Relaxed structures from a DFT study of these cases:
- perovskite CaTiO3 with 1 Hf for Ti in 8 formula units; stress-free
- perovskite CaHfO3; stress-free

They can include metastable forms, forms that only their symmetry keeps from distorting, and reference structures, such as a clean host or a free molecule. Many lattices were held, and may come from another functional. Learned potentials proposed many of the starting structures, and made any amorphous part.

A crystal, started in the perovskite structure (8 Ca, 1 Hf, 24 O and 7 Ti atoms), relaxed in PBEsol with the lattice free:
40
Lattice="7.6373 -0.004 -0.0086 -0.0039 7.6755 0.0833 -0.0085 0.0831 7.6678" pbc="T T T"
O 1.515 1.571 0.077
Ca 3.816 4.044 0.211
Ca 3.821 0.097 0.261
O 3.824 2.129 1.502
O 1.592 3.879 1.6
O 6.004 3.864 1.644
O 7.611 6.122 1.762
Ti 1.855 1.869 1.96
Ti 5.656 1.946 1.981
Ti 1.874 5.702 2.016
Ti 5.712 5.764 1.981
O 5.423 0.022 2.202
O 3.8 5.435 2.173
O 2.202 0.029 2.254
O 7.629 1.741 2.35
Ca 7.585 3.766 3.625
Ca 7.597 7.457 3.75
O 2.292 2.337 3.778
O 5.361 2.265 3.825
Ca 3.851 0.217 3.943
O 1.584 5.452 3.87
O 5.991 5.494 3.878
Ca 3.838 4.065 4.084
O 6.079 0.072 5.425
O 3.794 6.082 5.432
O 7.554 2.474 5.506
O 1.507 7.683 5.454
Ti 5.738 1.894 5.81
Hf 1.888 1.984 5.76
Ti 5.732 5.749 5.847
Ti 1.941 5.844 5.862
O 3.867 1.515 6.014
O 5.341 3.927 6.095
O 2.27 3.97 6.14
O 7.598 5.566 6.175
Ca 7.574 3.705 7.598
Ca 7.591 7.56 7.567
O 6.076 1.707 7.668
O 2.171 6.207 7.717
O 5.403 6.157 7.722
